With ωB97M-V//ωB97X-D3(BJ), we obtain for the gas-phase ligand exchange Ru(EtCp)(dmpd) + AlH3 → RuH(dmpd) + AlH2(EtCp) (dmpd: 2,4-dimethylpentadienyl) a Eckart tunneling factor at the highest transition state (100 °C) of 1, a Eckart tunneling factor at the highest transition state (200 °C) of 1, a Eckart tunneling factor at the highest transition state (300 °C) of 1 and a Eckart tunneling factor at the highest transition state (400 °C) of 1. With ωB97M-V//ωB97X-D3(BJ), we obtain for the gas-phase abstraction IrCl3 + SiH3 → IrCl2 + SiH3Cl a Eckart tunneling factor at the highest transition state (100 °C) of 1, a Eckart tunneling factor at the highest transition state (200 °C) of 1, a Eckart tunneling factor at the highest transition state (300 °C) of 1 and a Eckart tunneling factor at the highest transition state (400 °C) of 1. Calculations on the gas-phase ligand-exchange reaction SiH3N(CH3)2 + BCl3 → SiH2ClN(CH3)2 + BHCl2 with ωB97M-V//ωB97X-D3(BJ) yield a Eckart tunneling factor at the highest transition state (100 °C) of 1, a Eckart tunneling factor at the highest transition state (200 °C) of 1, a Eckart tunneling factor at the highest transition state (300 °C) of 1 and a Eckart tunneling factor at the highest transition state (400 °C) of 1. Calculations on the gas-phase abstraction Al(C2H5)3 + CH3 → Al(C2H4)(C2H5)2 + CH4 with ωB97M-V//ωB97X-D3(BJ) yield a Eckart tunneling factor at the highest transition state (100 °C) of 7.7, a Eckart tunneling factor at the highest transition state (200 °C) of 3.3, a Eckart tunneling factor at the highest transition state (300 °C) of 2.2 and a Eckart tunneling factor at the highest transition state (400 °C) of 1.8. With ωB97M-V//ωB97X-D3(BJ), we obtain for the gas-phase ligand-exchange reaction MoO2Cl2 + Zn(C2H5)2 → MoO2(C2H5)Cl + Zn(C2H5)Cl a Eckart tunneling factor at the highest transition state (100 °C) of 1, a Eckart tunneling factor at the highest transition state (200 °C) of 1, a Eckart tunneling factor at the highest transition state (300 °C) of 1 and a Eckart tunneling factor at the highest transition state (400 °C) of 1. With ωB97M-V//ωB97X-D3(BJ), we obtain for the gas-phase reaction Al(CH3)3 + SiCl(OSiH3)3 → Al(CH3)2Cl + Si(CH3)(OSiH3)3 (second reactant: a molecular model of a chloride; surface modeled: silica) a Eckart tunneling factor at the highest transition state (100 °C) of 1, a Eckart tunneling factor at the highest transition state (200 °C) of 1, a Eckart tunneling factor at the highest transition state (300 °C) of 1 and a Eckart tunneling factor at the highest transition state (400 °C) of 1. With ωB97M-V//ωB97X-D3(BJ), we obtain for the gas-phase formation of W(SiH3)Cl4 and SiH3Cl from WCl5 and Si2H6 by silylation a Eckart tunneling factor at the highest transition state (100 °C) of 1, a Eckart tunneling factor at the highest transition state (200 °C) of 1, a Eckart tunneling factor at the highest transition state (300 °C) of 1 and a Eckart tunneling factor at the highest transition state (400 °C) of 1. With ωB97M-V//ωB97X-D3(BJ), we obtain for the gas-phase ligand-exchange reaction AlH(CH3)2 + BCl3 → AlH(CH3)Cl + BCl2CH3 a Eckart tunneling factor at the highest transition state (100 °C) of 1, a Eckart tunneling factor at the highest transition state (200 °C) of 1, a Eckart tunneling factor at the highest transition state (300 °C) of 1 and a Eckart tunneling factor at the highest transition state (400 °C) of 1. With ωB97M-V//ωB97X-D3(BJ), we obtain for the gas-phase reaction C6H5NH2 + cyclo[OSiH2OSiH2OSiH2OSiH2] → C6H5NHSiH2OSiH2OSiH2OSiH2OH (second reactant: a molecular model of a siloxane ring of four Si; surface modeled: silica) a Eckart tunneling factor at the highest transition state (100 °C) of 1, a Eckart tunneling factor at the highest transition state (200 °C) of 1, a Eckart tunneling factor at the highest transition state (300 °C) of 1 and a Eckart tunneling factor at the highest transition state (400 °C) of 1. Calculations on the gas-phase ligand exchange TiCl4 + Al(CH3)3 → Ti(CH3)Cl3 + Al(CH3)2Cl with ωB97M-V//ωB97X-D3(BJ) yield a Eckart tunneling factor at the highest transition state (100 °C) of 1, a Eckart tunneling factor at the highest transition state (200 °C) of 1, a Eckart tunneling factor at the highest transition state (300 °C) of 1 and a Eckart tunneling factor at the highest transition state (400 °C) of 1. Calculations on the gas-phase silylation Rh(C2H4)2Cp + SiH4 → Rh(C2H4)2(SiH3) + CpH with ωB97M-V//ωB97X-D3(BJ) yield a Eckart tunneling factor at the highest transition state (100 °C) of 1, a Eckart tunneling factor at the highest transition state (200 °C) of 1, a Eckart tunneling factor at the highest transition state (300 °C) of 1 and a Eckart tunneling factor at the highest transition state (400 °C) of 1. With ωB97M-V//ωB97X-D3(BJ), we obtain for the Al(CH3CH)(C2H5)2 + H2O abstraction channel of the gas-phase Al(C2H5)3 + OH reaction a Eckart tunneling factor at the highest transition state (100 °C) of 1, a Eckart tunneling factor at the highest transition state (200 °C) of 1, a Eckart tunneling factor at the highest transition state (300 °C) of 1 and a Eckart tunneling factor at the highest transition state (400 °C) of 1.